DFT results

Q: What does harmonic transition-state theory on RPBE//rev-vdW-DF2 give for the surface step SiClI2(ads) → SiClI(ads) + I(ads) on CsCl-structured RuSi(110) with mixed Ru/Si termination?
A: The log10 k_fwd (s⁻¹) at 200 °C is 7.7, the log10 k_fwd (s⁻¹) at 300 °C is 8.5, the log10 k_fwd (s⁻¹) at 400 °C is 9.1 and the log10 of the backward rate constant in site⁻¹ s⁻¹ at 300 °C and unit coverages is 7.9.

Task: estimate the harmonic transition-state theory on RPBE//rev-vdW-DF2 result for the H2O* + Cl* -> HCl* + OH* step on the Si-terminated tetragonal MoSi2(112) slab (remark: a lower minimum lies just before the saddle).
Answer: log10 of the forward rate coefficient in s⁻¹ per surface site at 200 °C, for unit coverages of the reactants 9.0, log10 of the forward rate coefficient in s⁻¹ per surface site at 300 °C, for unit coverages of the reactants 9.4 and log10 of the forward rate coefficient in s⁻¹ per surface site at 400 °C, for unit coverages of the reactants 9.8

Q: What does harmonic transition-state theory on r2SCAN+rVV10//rev-vdW-DF2 give for the reaction Mo(NH3)(CO)2* → Mo(CO)2* + NH3* on Mo/N-terminated β-Mo2N(001) (remark: the same calculation in rev-vdW-DF2 missed its lab check on barriers; the surface itself rearranges)?
A: The log10 k_fwd (s⁻¹) at 200 °C is -0.5, the log10 k_fwd (s⁻¹) at 300 °C is 2.1 and the log10 k_fwd (s⁻¹) at 400 °C is 3.9.

Task: estimate the harmonic transition-state theory on optB88-vdW//rev-vdW-DF2 result for the loss of one H atom from adsorbed SiHF3 to the Mo(321) surface, leaving SiF3* and H* (remark: the same calculation in rev-vdW-DF2 missed its lab check on barriers; the path may rise further; it probably has a faster way to split; only an estimate, as no saddle converged).
Answer: log10 k_fwd (s⁻¹) at 200 °C 10.3, log10 k_fwd (s⁻¹) at 300 °C 10.6, log10 k_fwd (s⁻¹) at 400 °C 10.8, log10 of the backward rate constant in site⁻¹ s⁻¹ at 300 °C and unit coverages -3.6 and log10 of the reaction probability per gas-surface collision at 300 °C -1.4

Task: estimate the harmonic transition-state theory on rev-vdW-DF2 result for the reaction CH3C(O)N* → CH3CO* + N* on Ni(111) (remark: this method missed its lab check on barriers).
Answer: log10 k_fwd (s⁻¹) at 200 °C 2.3, log10 k_fwd (s⁻¹) at 300 °C 4.1, log10 k_fwd (s⁻¹) at 400 °C 5.3 and log10 of the backward rate constant in site⁻¹ s⁻¹ at 300 °C and unit coverages 6.8

Task: estimate the harmonic transition-state theory on rev-vdW-DF2 result for the reaction Al(N(CH3)2)(C2H5)2* → Al(N(CH3)2)(C2H5)* + C2H5* on Al/Sc-terminated Al3Sc(111) (remark: this method missed its lab check on barriers).
Answer: log10 k_fwd (s⁻¹) at 200 °C 7.8, log10 k_fwd (s⁻¹) at 300 °C 8.7, log10 k_fwd (s⁻¹) at 400 °C 9.3, log10 of the backward rate constant in site⁻¹ s⁻¹ at 300 °C and unit coverages 6.7 and log10 of the reaction probability per gas-surface collision at 300 °C 0.0

Q: What does harmonic transition-state theory on optB88-vdW//rev-vdW-DF2 give for splitting of RhCl(CO)* into RhCl* and CO* on the (111) face of rhodium with preadsorbed iodine at 4.0 × 10¹⁴ cm⁻² (periodic surface cell of 1.01 square nanometres) (remark: the same calculation in rev-vdW-DF2 missed its lab check on clean surfaces' barriers; the barrier may be too high, as the path starts above the reactants' lowest state; the saddle has no imaginary mode on a rigid slab)?
A: The log10 k_fwd (s⁻¹) at 200 °C is 5.1, the log10 k_fwd (s⁻¹) at 300 °C is 6.4, the log10 k_fwd (s⁻¹) at 400 °C is 7.3 and the log10 of the backward rate constant in site⁻¹ s⁻¹ at 300 °C and unit coverages is 8.1.

Task: estimate the harmonic transition-state theory on RPBE//rev-vdW-DF2 result for the surface reaction CHCC_ads → CH_ads + C2_ads over Co(0001).
Answer: log10 k_fwd (s⁻¹) at 200 °C 1.3, log10 k_fwd (s⁻¹) at 300 °C 3.3, log10 k_fwd (s⁻¹) at 400 °C 4.7 and log10 of the backward rate constant in site⁻¹ s⁻¹ at 300 °C and unit coverages 4.7

Q: What does harmonic transition-state theory on RPBE//rev-vdW-DF2 give for *SiF3CH3 → *CH3 + *SiF3 on the Si-terminated (112) facet of tetragonal-phase WSi2 (remark: the reactant is unbound in this method, so this means little)?
A: The log10 k_fwd (s⁻¹) at 200 °C is -6.4, the log10 k_fwd (s⁻¹) at 300 °C is -3.2 and the log10 k_fwd (s⁻¹) at 400 °C is -1.0.

Q: What does harmonic transition-state theory on RPBE//rev-vdW-DF2 give for the reaction Ti(N(CH3)2)(NH2)(Cp)* → Ti(HN(CH3)2)Cp(NH)* on N/Ti-terminated TiN(100) (remark: further bonds break past the saddle)?
A: The log10 k_fwd (s⁻¹) at 200 °C is -3.2, the log10 k_fwd (s⁻¹) at 300 °C is -0.3, the log10 k_fwd (s⁻¹) at 400 °C is 1.8 and the base-10 logarithm of the reverse reaction rate constant in s⁻¹ at 300 °C is 6.9.

Q: What does harmonic transition-state theory on optB88-vdW//rev-vdW-DF2 give for the reaction NH3* + Br* → NH2* + HBr* on Si-terminated TiSi(210) (axes b < c < a) (remark: the same calculation in rev-vdW-DF2 missed its lab check on barriers)?
A: The log10 of the forward rate coefficient in s⁻¹ per surface site at 200 °C, for unit coverages of the reactants is -6.3, the log10 of the forward rate coefficient in s⁻¹ per surface site at 300 °C, for unit coverages of the reactants is -3.1, the log10 of the forward rate coefficient in s⁻¹ per surface site at 400 °C, for unit coverages of the reactants is -0.9 and the log10 of the backward rate constant in site⁻¹ s⁻¹ at 300 °C and unit coverages is 10.0.

Q: What does harmonic transition-state theory on optB88-vdW//rev-vdW-DF2 give for the surface reaction Ru(CO)2_ads → Ru(CO)_ads + CO_ads over Ru(10-11) (remark: the same calculation in rev-vdW-DF2 missed its lab check on barriers)?
A: The log10 k_fwd (s⁻¹) at 200 °C is 9.9, the log10 k_fwd (s⁻¹) at 300 °C is 10.5, the log10 k_fwd (s⁻¹) at 400 °C is 11.0 and the log10 of the backward rate constant in site⁻¹ s⁻¹ at 300 °C and unit coverages is 9.1.

Task: estimate the harmonic transition-state theory on RPBE//rev-vdW-DF2 result for the surface reaction CH2CH_ads → CH2C_ads + H_ads on C54-type TiSi2(131) terminated by both Si and Ti atoms (axis convention a < b < c).
Answer: log10 k_fwd (s⁻¹) at 200 °C 6.0, log10 k_fwd (s⁻¹) at 300 °C 7.3, log10 k_fwd (s⁻¹) at 400 °C 8.2 and log10 of the backward rate constant in site⁻¹ s⁻¹ at 300 °C and unit coverages 8.9

Q: What does harmonic transition-state theory on r2SCAN+rVV10//rev-vdW-DF2 give for surface decomposition of AlH2Cl* to AlH2* + Cl* on the Al termination of RuAl(100) (remark: the same calculation in rev-vdW-DF2 missed its lab check on barriers)?
A: The log10 k_fwd (s⁻¹) at 200 °C is 4.2, the log10 k_fwd (s⁻¹) at 300 °C is 5.7, the log10 k_fwd (s⁻¹) at 400 °C is 6.7, the log10 of the backward rate constant in site⁻¹ s⁻¹ at 300 °C and unit coverages is 9.4 and the log10 of the reaction probability per gas-surface collision at 300 °C is 0.0.

Task: estimate the harmonic transition-state theory on r2SCAN+rVV10//rev-vdW-DF2 result for the step NH3* + Cl* → NH2* + HCl* on the Al-terminated γ-TiAl(110) surface (remark: the same calculation in rev-vdW-DF2 missed its lab check on barriers; a lower minimum lies just before the saddle; the slab's lower magnetic state isn't used).
Answer: log10 of the forward rate coefficient in s⁻¹ per surface site at 200 °C, for unit coverages of the reactants -3.0, log10 of the forward rate coefficient in s⁻¹ per surface site at 300 °C, for unit coverages of the reactants -0.3 and log10 of the forward rate coefficient in s⁻¹ per surface site at 400 °C, for unit coverages of the reactants 1.5

Task: estimate the harmonic transition-state theory on optB88-vdW//rev-vdW-DF2 result for the elementary step CCHCHC_ad → 2 CHC_ad on Si-terminated NbSi2(10-12) (remark: the same calculation in rev-vdW-DF2 missed its lab check on barriers).
Answer: log10 k_fwd (s⁻¹) at 200 °C -2.3, log10 k_fwd (s⁻¹) at 300 °C 0.5, log10 k_fwd (s⁻¹) at 400 °C 2.4 and log10 of the backward rate constant in site⁻¹ s⁻¹ at 300 °C and unit coverages -0.5